r2SCAN meta-GGA gives Pd3Zn2 (P4/mmm) an average volume per atom of 14 Å^3/atom. r2SCAN meta-GGA gives BaAu4In4 (P42/nmc) an average volume per atom of 25 Å^3/atom.